First-principles data

crystal & space group & system & method & remark & result \\
\hline
Fe5Cd & Cmmm & - & r2SCAN & - & electronic DOS in a window of about ±0.2 eV centered on the Fermi energy 0.564 states/eV per atom; degree of spin polarisation around E$_{F}$ -48.12 %; highest spin moment of any atom 2.844 μ_B \\
NbRuFeIn & F$\bar{4}$3m & biaxial ε$_{∥}$ = +1.5%, (001) plane & PBEsol & - & electronic DOS in a window of about ±0.2 eV centered on the Fermi energy 0.268 states/eV per atom; Fermi-surface average of v$_{F}$ 1.987 10⁵ m/s; strain-induced change in total energy 7.209 meV/atom; average of the two in-plane principal stresses (tension taken as positive) 5.117 GPa \\
Ir2Ni3 & I4/mmm & - & vdW-DF-cx & - & electronic DOS in a window of about ±0.2 eV centered on the Fermi energy 1.579 states/eV per atom \\
CuInSTe & R3m & - & HSE06 & - & electronic DOS in a window of about ±0.2 eV centered on the Fermi energy 0.155 states/eV per atom; Voigt–Reuss–Hill shear modulus 17.80 GPa; Young's modulus (Voigt–Reuss–Hill average) 48.27 GPa; C$_{11}$ 83.11 GPa; C$_{12}$ 50.33 GPa; C$_{13}$ 34.54 GPa \\
Zr$_{3}$Ti$_{3}$Ta$_{2}$N$_{2}$ & Fmmm & - & PBEsol & - & electronic DOS in a window of about ±0.2 eV centered on the Fermi energy 0.751 states/eV per atom \\
CSe2 & P63/mmc & - & SOGGA11 & - & electronic DOS in a window of about ±0.2 eV centered on the Fermi energy 0.579 states/eV per atom \\
TiNbNi$_{2}$Zn$_{2}$ & P$\bar{3}$m1 & - & AM05 & - & electronic DOS in a window of about ±0.2 eV centered on the Fermi energy 0.479 states/eV per atom \\
W$_{2}$Si$_{3}$C$_{5}$ & Imm2 & [010] axis strained uniaxially by +1.5% & LDA & - & electronic DOS in a window of about ±0.2 eV centered on the Fermi energy 0.405 states/eV per atom \\
Sn$_{4}$SSe$_{2}$Te & R3m & fixed Ge$_{4}$SSe$_{2}$Te cell & PBEsol & doubtful: it relaxed to a cell whose proportions differ from the given one's by over 8% & electronic DOS in a window of about ±0.2 eV centered on the Fermi energy 0.107 states/eV per atom \\
Zr$_{3}$Cr$_{2}$C$_{2}$N$_{3}$ & I4mm & - & MS1 & - & electronic DOS in a window of about ±0.2 eV centered on the Fermi energy 0.206 states/eV per atom; degree of spin polarisation around E$_{F}$ 26.52 %; highest spin moment of any atom 2.864 μ_B \\
Sr4Cd3Ga & Pmm2 & - & PBEsol & - & electronic DOS in a window of about ±0.2 eV centered on the Fermi energy 0.896 states/eV per atom; Voigt–Reuss–Hill shear modulus 10.98 GPa; Young's modulus (Voigt–Reuss–Hill average) 29.00 GPa; isotropic Poisson ratio (VRH) 0.320; v$_{L}$ (polycrystal) 2.938 km s⁻¹; v$_{t}$ (polycrystal) 1.510 km s⁻¹ \\
Ni$_{2}$TeSe$_{6}$ & P$\bar{3}$1m & - & PBEsol & - & electronic DOS in a window of about ±0.2 eV centered on the Fermi energy 0.523 states/eV per atom; Voigt–Reuss–Hill shear modulus 25.42 GPa; Young's modulus (Voigt–Reuss–Hill average) 68.24 GPa; C$_{11}$ 127.2 GPa; C$_{12}$ 51.55 GPa; C$_{13}$ 58.23 GPa \\
CuAg$_{6}$Sb$_{2}$ & P$\bar{6}$2m & - & PBEsol & doubtful: the k-mesh, or the interpolation on it, may be too coarse & electronic DOS in a window of about ±0.2 eV centered on the Fermi energy 0.296 states/eV per atom \\
TaCu$_{2}$Al & P6$_{3}$/mmc & - & SOGGA & - & electronic DOS in a window of about ±0.2 eV centered on the Fermi energy 0.266 states/eV per atom \\
Mg$_{3}$NbAu$_{4}$ & P4/mmm & - & r2SCAN & - & electronic DOS in a window of about ±0.2 eV centered on the Fermi energy 0.388 states/eV per atom; Voigt–Reuss–Hill shear modulus 44.25 GPa; Young's modulus (Voigt–Reuss–Hill average) 117.2 GPa; C$_{11}$ 150.1 GPa; C$_{12}$ 87.67 GPa; C$_{13}$ 97.92 GPa \\
CoCuAuNi$_{2}$ & P4mm & - & LDA & - & electronic DOS in a window of about ±0.2 eV centered on the Fermi energy 1.006 states/eV per atom; degree of spin polarisation around E$_{F}$ -55.11 %; highest spin moment of any atom 1.694 μ_B \\